Simulation summary

Q: What does DFT (r2SCAN) give for Hf5Cd (P4/mmm, No. 123) ([100] axis strained uniaxially by +2%) (remark: without LO-TO splitting)?
A: The ω_max(Γ) is 144 cm-1.

Task: estimate the HISS result for In3Ga2Al2Sb7 (I-4m2, No. 119) (remark: without LO-TO splitting).
Answer: ω_max(Γ) 337 cm-1

Q: What does PET-OMat-S+D3(BJ) (machine-learned potential) give for CuAgB2S4 (I-4, No. 82) (remark: without LO-TO splitting)?
A: The ω_max(Γ) is 662 cm-1.

Task: estimate the MACE-MPA-0+D3(BJ) (machine-learned potential) result for Cu3AgCl4 (I-42m) (-1.6% biaxial strain in the (001) plane) (remark: without LO-TO splitting).
Answer: ω_max(Γ) 241 cm-1

Q: What does rVV10 give for InHAt2 (P63/mmc, No. 194) (remark: without LO-TO splitting)?
A: The ω_max(Γ) is 639 cm-1.

Task: estimate the DFT-PBEsol result for AlB2PAs2 (Imm2, No. 44) (P = 10 GPa) (remark: without LO-TO splitting).
Answer: ω_max(Γ) 779 cm-1

Task: estimate the DFT-PBEsol result for Ca2Pd4SiGeP2 (Amm2) (remark: without LO-TO splitting).
Answer: ω_max(Γ) 415 cm-1

Q: What does DFT-PBEsol give for RbTcF6 (Fm-3m, No. 225) ((110)-plane biaxial strain: +3%) (remark: without LO-TO splitting)?
A: The ω_max(Γ) is 656 cm-1.

Q: What does DFT-PBEsol give for Cd3SSe2 (Cmc21, No. 36) (remark: without LO-TO splitting)?
A: The ω_max(Γ) is 275 cm-1.

Q: What does PET-MAD-S 1.6 (machine-learned potential) give for Cu2HgPbSSe3 (Cm, No. 8) (constrained to the Cu2HgGeSSe3 lattice) (remark: without LO-TO splitting)?
A: The ω_max(Γ) is 329 cm-1.

Q: What does SOGGA give for In2Ga3NAs4 (R3m, No. 160) (remark: without LO-TO splitting)?
A: The ω_max(Γ) is 566 cm-1.

Task: estimate the DFT (r2SCAN) result for CuPb2P3 (Imm2) (remark: without LO-TO splitting).
Answer: ω_max(Γ) 304 cm-1

Task: estimate the DFT-PBEsol result for Ba2ZrNbO6 (Fm-3m) (remark: without LO-TO splitting).
Answer: ω_max(Γ) 751 cm-1

Task: estimate the PET-MAD-S 1.6 (machine-learned potential) result for Pt3Ga (Pm-3m, No. 221) (constrained to the Pt3Sn lattice) (remark: without LO-TO splitting).
Answer: ω_max(Γ) 151 cm-1

Task: estimate the hybrid DFT (HSE06) result for CaTiIr2Ge (I-4m2) (remark: without LO-TO splitting).
Answer: ω_max(Γ) 299 cm-1

Task: estimate the DFT (r2SCAN) result for Ta5Ru (Cmmm, No. 65) (+4.5% strain along [100], no Poisson relaxation) (remark: without LO-TO splitting).
Answer: ω_max(Γ) 185 cm-1